Formula; Space group; Theory; Remark; Net magnetic moment [μB per atom]
BaHf₅Sn₃ intermetallic; C2/m; r2SCAN; -; 0.00
VTlH (vanadium thallium hydride); P-1; r2SCAN; -; 0.00
PdFeTeO₆; P312; r2SCAN+U; -; 0.00
Cu₂As₂O₇; C2/m; r2SCAN+U; -; 0.00
Sb₂Te₂S; R-3m; vdW-DF3-opt2; -; 0.00
Ti4RuGe; P3m1; r2SCAN; -; 0.32
VWN₃ (vanadium tungsten nitride); P2₁/c; r2SCAN; -; 0.00
VCaHSiO₄; C2/c; r2SCAN+U; -; 0.00
Li27Cr4N16; I-43m; PBEsol; -; 0.06
Sr2YSnN3; I-42m; r2SCAN; -; 0.00
MgZrSe₃ (magnesium zirconium selenide); R3c; r2SCAN+rVV10; -; 0.00
Nb₂VO₆ (niobium vanadium oxide); P4₂/mnm; r2SCAN+U; -; 0.00
BaGa₄C₅ (barium gallium carbide); P2₁/m; r2SCAN+rVV10; -; 0.00
Mo₂O₃ (molybdenum oxide); R-3c; r2SCAN; -; 0.00
ordered Sc₀.₅Ga₀.₅N; P6₃mc; r2SCAN; -; 0.00
TiIrF₅ (titanium iridium fluoride); C2/c; r2SCAN+U; -; 0.00
SrCr3O4; Pm-3n; r2SCAN+U; -; 0.00
ScAl₃O₆ (scandium aluminum oxide); P-3m1; r2SCAN; -; 0.00
Y2In3N5; R3m; r2SCAN; the magnetic order is undecided; 0.01
LiAl2Mo3O8; R-3m; r2SCAN+U; -; 0.00
Sn₇GaV₁₄Nb₁₀H₂; Cmmm; PBEsol; -; 0.00
PtSbPS₄; P2₁/m; r2SCAN+rVV10; -; 0.00
Al₃O₄ (aluminum oxide); C2/c; r2SCAN; -; 0.00
β-V₂N; P-31m; r2SCAN; -; 0.00
Zn₃TiO₅ (zinc titanium oxide); P6₃/mmc; r2SCAN; -; 0.00
Ag₂BaSiS₄; I-42m; r2SCAN+rVV10; -; 0.00
Y₄MoFe₇Si₈ (yttrium molybdenum iron silicide); C2; r2SCAN; -; 0.88
CsClO4; P4/ncc; r2SCAN; -; 0.00
SrYGaTe₄ (strontium yttrium gallium telluride); P2₁/m; r2SCAN; -; 0.00
Sc2MoN4; P21212; r2SCAN; -; 0.00
Cu₂RuTe₃ (copper ruthenium telluride); Pmn2₁; r2SCAN+rVV10; -; 0.00
Ba₂Ge₂Bi; Fmmm; r2SCAN; -; 0.00